With HISS, we obtain for Ru2CoAl2 (I4/mmm) a total magnetic moment per atom of 0.58 μB per atom.
Calculations on Ga$_{Si}$ (3-fold site) in LaPtSi$_2$ (C2/c) (1 out of 16) with HISS yield a DOS within ~0.4 eV of E$_F$ of 0.294 states/eV per atom.
With GGA-PBEsol, we obtain for neutral Mn$_{i}$ in H$_4$MnO$_2$Br$_2$ (C2/m) (36-site supercell) (remark: not the ground state) a total magnetic moment per cell of 25 μB and a largest atomic spin magnetic moment of 4.189 μB.
With LDA, we obtain for Tl substituting for In (site 2 of 2) in KInBr3 (P-3) (1 in 8) (remark: doubtful: it includes the strain energy of another functional's geometry) an energy of substitution of 0.78 eV.
Calculations on the (11-20) surface of CaMg2PBi (P3m1) (4.5 Å film) with AM05 yield a theoretical lowest direct bandgap of 1.450 eV.
Calculations on the (010) surface of Pb4SSeTe2 (C2/m) (8.8 Å film) with LDA yield an IP of 4.77 eV.
With r²SCAN, we obtain for Mo2CrIr5 (Amm2) an a-axis lattice constant of 4.347 Å, a b lattice parameter of 5.454 Å and a cell parameter along the c axis of 9.528 Å.
With r2SCAN+rVV10, we obtain for the (100) surface of HfSbTe (Immm) (9.6 Å film) (remark: doubtful: it includes the strain energy of another functional's geometry) a surface energy per unit area of 1.26 J/m².
With GGA-PBEsol, we obtain for the CsPbBiCl$_6$ (11$\bar{2}$0) surface (P312) (3.7 Å thin film) a surface energy per unit area of 0.18 J/m².
Calculations on SrRuNiSi$_2$ (I$\bar{4}$m2) with MACE-MPA-0 (machine-learned potential) yield a lowest zone-center optical phonon frequency (negative if imaginary) of 127.2 cm^-1.
Calculations on neutral V$_{Fe}$ (site 1 of 3) in Fe$_{14}$CoPt (Pm$\bar{3}$m) (32-site supercell) with GAM yield a DOS within ~0.4 eV of E$_F$ of 0.718 states/eV per atom, a degree of spin polarisation around E$_F$ of -63.74 %, a total magnetic moment per cell of 78.98 μB and a largest atomic spin magnetic moment of 2.898 μB.
With r²SCAN, we obtain for Pb$_{Al}$ (site 1 of 2) in D022 TaAl$_3$ (I4/mmm) (1 out of 27) an a-axis lattice constant of 3.865 Å, a cell parameter along the c axis of 8.545 Å, an average bond length at the dopant site (12 nearest neighbors) of 2.895 Å and a ΔV$_{atom}$/V$_{atom}$ of 1.988 %.
Calculations on neutral Cu$_{Au}$ (next to 3 Bi, 2 Cu and 3 Sn) in Au$_2$Cu$_2$Sn$_3$Bi (P3m1) (32-atom host supercell, chemical potentials taken from the elemental phases) with r²SCAN yield a defect formation energy of 0.42 eV.
Calculations on V$_2$W$_5$C$_2$N$_5$ (P3m1) with r²SCAN yield a formation energy of -0.53 eV/atom.
Calculations on the (100) surface of Ti5AlPb2 (I4/mcm) (10.6 Å film) with HSE (remark: doubtful: it includes the strain energy of another functional's geometry) yield a surface energy per unit area of 1.56 J/m².
With HSE, we obtain for Tl2RuCl2Br4(001) (C2/m) (film thickness 11.7 Å) an IP of 6.55 eV.
Calculations on ordered Hf$_{0.125}$Zr$_{0.25}$Ti$_{0.625}$N (R3m) with HSE yield a formation energy of -1.78 eV/atom.
Calculations on neutral V$_{P}$ (site 6 of 6) in ordered In$_{0.5}$Al$_{1.5}$BP$_3$ (P3m1) (36-atom host supercell, chemical potentials taken from the elemental phases) with HSE (remark: doubtful: it includes the strain energy of another functional's geometry) yield a defect formation energy of 0.73 eV.
Calculations on HfZrMo (I4mm) with MACE-MPA-0 (machine-learned potential) yield an elastic tensor component C$_{44}$ of 28.21 GPa, a ν$_{VRH}$ of 0.378, a polycrystalline longitudinal sound velocity of 3.983 km s⁻¹, a S-wave velocity of the polycrystalline material of 1.766 km s⁻¹ and a Debye temperature from elastic wave velocities of 217.4 K.
Calculations on Nb2AsP (C2) with rev-vdW-DF2 (remark: doubtful: it includes the strain energy of another functional's geometry) yield a formation energy of -0.86 eV/atom.
With LDA, we obtain for Sc$_2$SbS (R$\bar{3}$m) (remark: doubtful: it includes the strain energy of another functional's geometry) a formation energy of -1.51 eV/atom.
With r²SCAN, we obtain for the SrRuRhSi$_2$ (100) surface (I$\bar{4}$m2) (4.2 Å thin film) an average nearest-neighbor distance ⟨d$_{NN}$⟩ of 2.493 Å, a film thickness t from the outermost nuclear positions of 2.322 Å and a minimum nearest-neighbour distance of 2.312 Å.
With r2SCAN+rVV10, we obtain for neutral V$_{Cl}$ in Li$_3$ClI$_2$ (Imm2) (30-site supercell) a total magnetic moment per cell of 1 μB and a largest atomic spin magnetic moment of 0.069 μB.
With r2SCAN+D3(BJ), we obtain for the (010) surface of GaO (Immm) (7.9 Å film) a surface energy per unit area of 0.73 J/m².